Calculated properties

Ga2 Mg1 Y2(100) surface (P4/mbm), d_slab = 7.3 Å; GGA-PBEsol; surface energy per unit area 1.5 J/m²
Ni1 O4 Sb1 (I41md); CHGNet 0.3.0 (machine-learned potential); mean atomic volume 11 Å^3/atom
Ca1 In2 Ni1(001) surface (Cmcm), d_slab = 3.8 Å; AM05; density of states within about 0.2 eV of the Fermi energy 1.103 states/eV per atom
Bi2 Br1 O4 Sm1 (P4/mmm), neutral V_Bi, 32-atom simulation cell; GGA-PBEsol; average outward displacement of the defect's nearest neighbors 0.333 angstrom; max. displacement of host atoms 0.348 angstrom
In3 S4 (I41/amd), Cr_In (6-fold site), 1 out of 12; GGA-PBEsol; energy of substitution -0.6 eV
MgHg2Se3 (Imm2), (010) surface, 12.9 Å film; HSE; computed band gap E_g 1.6 eV
P2 Pt1 Si3 (P1), Sb_Si (site 3 of 6), 1 out of 24; HSE (remark: doubtful: it includes the strain energy of another functional's geometry); energy of substitution 2.1 eV
Al3 As3 Ga4 P4 (Cm), neutral P_Ga (site 3 of 4), 42-atom simulation cell; HSEsol; computed largest energy gap near the Fermi level 1.069 eV; computed E_LUMO − E_HOMO 0.667 eV
covellite copper(II) sulphide (P63/mmc), P_S (4-fold site), 5.56% P-doped; mBEEF; density of states within about 0.4 eV of the Fermi energy 0.332 states/eV per atom
Bi1 I2 O2 Y1, Br_I (next to 1 Bi, 4 I, 4 O and 4 Y) in a sheet, 1 out of 8; GGA-PBEsol; energy of substitution -0.5 eV
LaZrNi4Ga2 (P-6m2), Fe substituting for Ni (10-fold site), 6.25% Fe; HSEsol; density of states within about 0.4 eV of the Fermi energy 0.471 states/eV per atom
TlAlMo2O8 (P-3m1), neutral Mo vacancy, 36-atom cell; r²SCAN; total spin magnetic moment of the cell 6 Bohr magnetons; maximum local spin moment 1.850 Bohr magnetons
Ga2 Hf1 Ti3 (Pmc21); r²SCAN-L; density of states within about 0.4 eV of the Fermi energy 1.107 states/eV per atom
Ag1 Al1 Au2(110) surface (P4/mmm), d_slab = 6.6 Å; HISS; computed band gap E_g 0.0 eV
Cs2RbI3 (Immm), (100) surface, 10.6 Å film; HSE; mean distance to the closest neighbouring atom 3.692 angstrom; vertical distance between the film's topmost and bottommost nuclei 8.219 angstrom; shortest interatomic distance 3.584 angstrom
Te1 Y5(110) surface (P4/mmm), d_slab = 8.0 Å; HSE; computed band gap E_g 0.0 eV
Ag1 Au2 Cu1 Sn2(010) surface (Cmme), d_slab = 6.6 Å; HSE (remark: doubtful); density of states within about 0.2 eV of the Fermi energy 0.244 states/eV per atom
Al1 In7 (Fm-3m), neutral V_In (next to 12 In), 32-atom simulation cell; WC (remark: doubtful); density of states within about 0.4 eV of the Fermi energy 0.559 states/eV per atom
Ge3 Rh1 Sr1 (I4mm); optB86b-vdW; density of states within about 0.4 eV of the Fermi energy 0.389 states/eV per atom
MgPb2Sn2S5 (R3m), Se substituting for S (site 3 of 5), 1 in 15; r²SCAN; a-axis length 4.075 angstrom; c lattice constant 50.61 angstrom; average bond length at the dopant site (6 nearest neighbors) 2.901 angstrom; ΔV_atom/V_atom 0.871 %
P3 Y2 Zr1(100) surface (I4/mmm), d_slab = 7.7 Å; r²SCAN; density of states within about 0.2 eV of the Fermi energy 0.307 states/eV per atom
Rb3CrH6 (Fm-3m), Sr substituting for Rb (12-fold site), 1 in 12; r²SCAN (remark: doubtful: the moment doesn't fit the electron count, so bands are partly filled on this k-mesh); total spin magnetic moment of the cell 11.75 Bohr magnetons; maximum local spin moment 2.332 Bohr magnetons
ZnTe (Pmmn), (100) surface, 8.6 Å film; PBEsol+U; electron affinity χ 3.7 eV; vs measured: ZnTe (cubic, F-43m): electron affinity 3.5 eV
Co4 Ir1(101) surface (I4/mmm), d_slab = 7.6 Å; r²SCAN; work function φ 4.5 eV